Simulation summary

WMoSe4 (space group P-6m2), +0.75% biaxial strain in the (0001) plane by PET-OMAD-S+D3(BJ) (machine-learned potential) → strain-induced change in total energy 1.613 meV/atom, mean in-plane stress σ∥ (positive = tensile) 1.813 GPa
CaZnGeAs2 (space group P-6m2) by SevenNet-l3i5 (machine-learned potential) (remark: doubtful: it includes the strain energy of another functional's geometry) → formation energy per atom -0.41 eV/atom